Calculated properties

We ran r²SCAN with HSE06 band edges on a Ge vacancy defect in Ag2GeS3 in Cc and found that its unpaired-spin count for q = +1 is 1, its unpaired-spin count for q = 0 is 0.00, its unpaired-spin count for q = -1 is 1 and its unpaired-spin count for q = -2 is 0.00.
We ran r²SCAN+rVV10 on PuIBr in C2/m and found that its NN Pu–Br separation is 2.95 angstrom and its NN Pu–I separation is 3.15 angstrom.
We ran r²SCAN+rVV10 with HSE06 band edges on a Te-on-Sb substitution in cubic K3Sb and found that its (0/+) charge transition level above the VBM is 1.46 eV and its (0/+) charge transition level below the CBM is 0.01 eV.
When the Ta10Ga6C(0001) surface in P-31m (outermost layer half a plane of Ta, subsurface Ta3Ga3) is calculated with r2SCAN, the average surface stress (f_xx + f_yy)/2 (positive in tension) is 3.8 N/m.
We ran DD-RSH-CAM on Ag vacancy in AgZn3GaS5 in P1 (site 1a at 0.5 0.13 0.4) (remark: further charges may be stable) and found that its (0/+) charge transition level above the VBM is 0.19 eV, its (0/+) charge transition level below the CBM is 3.31 eV, its (−/0) charge transition level above the VBM is 0.34 eV and its (−/0) charge transition level below the CBM is 3.17 eV.
When BaCu2P4 in Fddd is calculated with r2SCAN, the nearest-neighbour P–P distance is 2.18 angstrom, the NN Cu–P separation is 2.30 angstrom and the NN Ba–P separation is 3.22 angstrom.
We ran r²SCAN with HSE06 band edges on a F-on-Te substitution in Cu2CdSiTe2S2 in Fmm2 and found that its (−/+) charge transition level above the VBM is 0.95 eV and its (−/+) charge transition level below the CBM is 0.22 eV.
We ran HSE06 on the SmMoO4F(10-2) surface in P21/c (outermost layer O, subsurface F and 2 O, from the bulk band edges) (remark: 4f levels left out) and found that its E_vac − E_CBM is 3.50 eV.
We ran r²SCAN with HSE06 band edges on a Cl-on-O substitution in SrSc2(SeO3)4 in P-1 (site 2i at 0.15 0.65 0.9) and found that its (0/+) charge transition level above the VBM is 2.82 eV, its (0/+) charge transition level below the CBM is 2.81 eV, its (−/0) charge transition level above the VBM is 3.17 eV and its (−/0) charge transition level below the CBM is 2.46 eV.
When the (0001) surface of GeAs2Te4 in R-3m (ending in Te over As) is calculated with r²SCAN+rVV10, the computed surface bandgap E_g is 0.25 eV.
We ran r²SCAN with HSE06 band edges on an Ir antisite on the Ga site in BiGaIr2S6 in P21/m (remark: further charges may be stable) and found that its (0/+) charge transition level above the VBM is 0.38 eV, its (0/+) charge transition level below the CBM is 1.26 eV, its (2−/0) charge transition level above the VBM is 1.26 eV, its (2−/0) charge transition level below the CBM is 0.38 eV, its (3−/2−) charge transition level above the VBM is 1.34 eV and its (3−/2−) charge transition level below the CBM is 0.31 eV.
We ran r2SCAN on Ga at infinite dilution in SrPtGe in P213 (remark: it replaces Ge) and found that its dissolution enthalpy under solute-saturated conditions is 0.01 eV and its volume change is 2.4 Å³ per solute atom.
When a Cl-on-O substitution in CdI2-type NiO2 is calculated with r²SCAN+rVV10 with HSE06 band edges, the (0/+) charge transition level above the VBM is 1.67 eV, the (0/+) charge transition level below the CBM is 0.81 eV, the (−/0) charge transition level above the VBM is 2.09 eV and the (−/0) charge transition level below the CBM is 0.39 eV.
When a Ga vacancy defect in wurtzite GaSb is calculated with r²SCAN+rVV10 with HSE06 band edges, the (−/0) charge transition level above the VBM is 0.02 eV, the (−/0) charge transition level below the CBM is 0.72 eV, the (2−/−) charge transition level above the VBM is 0.12 eV, the (2−/−) charge transition level below the CBM is 0.62 eV, the (3−/2−) charge transition level above the VBM is 0.37 eV and the (3−/2−) charge transition level below the CBM is 0.37 eV.
When the Ba3(BO3)As(11-24) surface in P63/mmc (outermost layer BaO, subsurface BaBOAs, from the bulk band edges) is calculated with HSE06, the VBM depth below vacuum is 2.96 eV.
We ran r2SCAN on the (101) surface of ScCuAu in I4mm (ending in Sc over Au) and found that its electron work function is 3.08 eV.
We ran r2SCAN on the (0001) surface of Ba3Sc4O9 in R-3m (ending in Sc over 3 O, from the bulk band edges) and found that its E_vac − E_CBM is -1.68 eV.
We ran r²SCAN+rVV10 with HSE06 band edges on a Cl-on-Se substitution in CsGaSe3 in P21/c (site 4e at 0.5 0.67 0.69, in the growth that favours it most) (remark: further charges may be stable) and found that its formation energy ΔE_f with the Fermi level at the center of the bandgap is 1.06 eV.
When the Ba4HfO6(11-20) surface in R-3c (outermost layer 2 Ba, subsurface 2 O) is calculated with r2SCAN, the surface energy per unit area is 0.68 J/m^2.
When N on O's site in La2TiO5 in Pnma (site 4c at 0.26 0.25 0.38) is calculated with r²SCAN with HSE06 band edges, the free-to-bound emission linewidth at 300 K (electron capture in charge state 0) is 0.73 eV.
We ran r2SCAN on the Au2Al2Sn(10-10) surface in P63/mmc (outermost layer half a plane of Sn, subsurface AuAl) and found that its average surface stress (f_xx + f_yy)/2 (positive in tension) is -1.0 N/m.
We ran r2SCAN on the (010) surface of Sc2FeSi2 in C2/m (ending in Sc2FeSi2 over Sc2FeSi2) and found that its surface energy per unit area is 1.96 J/m^2.
We ran r²SCAN with HSE06 band edges on interstitial H in Au3SnP7 in P21/m (in the growth that favours it most) and found that its formation energy ΔE_f with the Fermi level at the center of the bandgap is 1.54 eV.
We ran r²SCAN with HSE06 band edges on Pm on Ag's site in AgZnAlF6 in P-31c (remark: further charges may be stable; 4f levels left out) and found that its (+/2+) charge transition level above the VBM is 3.87 eV and its (+/2+) charge transition level below the CBM is 0.78 eV.
We ran r²SCAN+U on the Ca2FeO3Cl(102) surface in P4/nmm (outermost layer half a plane of Cl, subsurface O, Fe, Ca, O, O, Cl, Ca, Ca, half a plane of Cl and O) and found that its outward relaxation of surface Cl atoms relative to the slab center is -0.17 angstrom.
When the (10-11) surface of LaZnAsO in R-3m (ending in Zn over As and O) is calculated with r2SCAN, the outward relaxation of surface Zn atoms relative to the slab center is -1.30 angstrom.
We ran r²SCAN+rVV10 with HSE06 band edges on a Mg-on-Na substitution in NaPrTe2 in Fd-3m (in the growth that favours it most) and found that its formation energy ΔE_f with the Fermi level at the center of the bandgap is -0.22 eV.
When Ca2ScRuO6 in P21/c is calculated with r2SCAN, the average volume per atom is 11.8 Å3/atom.
When a substitutional Pt atom in diamond (C) is calculated with r²SCAN with HSE06 band edges, the (2−/−) charge transition level above the VBM is 5.09 eV and the (2−/−) charge transition level below the CBM is 0.22 eV.
When a random substitutional alloy of Cu2HgGe0.6Sn0.4S4 in I-42m is calculated with HSE06, the computed bandgap bowing coefficient b is 0.05 eV.
When the YScS3(121) surface in Pnma (outermost layer S, subsurface 2 S, S and S, from the bulk band edges) is calculated with HSE06, the E_vac − E_CBM is 3.91 eV.
We ran r²SCAN+rVV10 on ZrTeSeS in P21/m and found that its average volume per atom is 24.5 Å3/atom.